tetragonal LiVN2 (112) [I-42d] was studied in r²SCAN, where its specific surface energy equals 1.8 J m⁻².
The (110) surface of Pd5Cu2In2 [P42/mnm] was studied in r²SCAN, where its specific surface energy equals 1.5 J m⁻².
The (211) surface of K2TlAsTe3 [P213] was studied in r2SCAN+rVV10, where its specific surface energy equals 0.3 J m⁻².
trigonal KGa5SnAsP5 (0001) [P3m1] was studied in r²SCAN (remark: may be polar), where its specific surface energy equals 0.6 J m⁻².
Within r²SCAN, the (130) surface of Hf4N5 [I4/m] is found to have a specific surface energy of 1.4 J m⁻².
Within r²SCAN, hexagonal Zr6SiB11 (10-10) [P-62m] is found to have a specific surface energy of 2.8 J m⁻².
Within r²SCAN, orthorhombic Zn4Te3S (010) [Pmc21] is found to have a specific surface energy of 0.3 J m⁻².
Within r2SCAN+rVV10, the (11-20) surface of rhombohedral GeSe [R3m] is found to have a specific surface energy of 0.5 J m⁻².
tetragonal CdSbP (112) [P41] was studied in r²SCAN (remark: may be polar), where its specific surface energy equals 0.4 J m⁻².
Within r2SCAN+rVV10, monoclinic InSi2P (100) [P21] is found to have a specific surface energy of 1.0 J m⁻².
tetragonal Li2BeSnTe4 (101) [I-42m] was studied in r2SCAN+rVV10, where its specific surface energy equals 0.4 J m⁻².
monoclinic Zn2Ge2AsP3 (11-1) [C2] was studied in r²SCAN, where its specific surface energy equals 0.8 J m⁻².
The (101) surface of MgSb2O6 [P42/mnm] was studied in r²SCAN, where its specific surface energy equals 1.6 J m⁻².
Within GGA-PBEsol, the (100) surface of Pd2CuGa [I4/mmm] is found to have a specific surface energy of 1.7 J m⁻².
orthorhombic LuAu2ScS4 (100) [Pmc21] was studied in r²SCAN, where its specific surface energy equals 0.6 J m⁻².
The (01-12) surface of Fe8Co7Ni [R3m] was studied in r²SCAN, where its specific surface energy equals 2.6 J m⁻².
schafarzikite-type ZnSb2O4 (110) was studied in r2SCAN+rVV10, where its specific surface energy equals 0.4 J m⁻².
rhombohedral TiWRe2 (10-10) [R-3m] was studied in GGA-PBEsol, where its specific surface energy equals 3.7 J m⁻².
orthorhombic Ga2Se3 (110) was studied in r2SCAN+rVV10, where its specific surface energy equals 0.5 J m⁻².
monoclinic BaAg9 (10-2) [C2/m] was studied in GGA-PBEsol (remark: perhaps lowered by a distortion), where its specific surface energy equals 0.8 J m⁻².
hexagonal TaNbN2 (11-20) [P-6] was studied in r²SCAN, where its specific surface energy equals 2.9 J m⁻².
rhombohedral TlPbZrTaO6 (11-20) [R3m] was studied in r²SCAN, where its specific surface energy equals 0.9 J m⁻².
Within r²SCAN, orthorhombic TaVNiB2 (013) [Imm2] (spin polarization neglected) is found to have a specific surface energy of 3.5 J m⁻².
The (01-12) surface of NiPtCr2O6 [R3] was studied in r2SCAN+U (remark: may be polar), where its specific surface energy equals 1.7 J m⁻².